Simulation summary

## InAs, interstitial H
DFT-HSE06 results
r_min(H–As), charge state q = +1: 1.50 Å

## alpha-As2Te3 (C2/m, monoclinic), H atom occupying a Te lattice site, 4i Wyckoff site, 3 As neighbours, mean distance 2.80 Å
r2SCAN+rVV10 results
r_min(H–As), charge state q = +1: 1.55 Å
hydrogen displacement from the lattice site in the +1 charge state: 1.24 Å
r_min(H–As), charge state q = -1: 1.54 Å
hydrogen displacement from the lattice site in the -1 charge state: 1.26 Å

## GaAs, interstitial H
DD-RSH-CAM results
r_min(H–As), charge state q = +1: 1.50 Å
r_min(H–Ga), charge state q = -1: 1.69 Å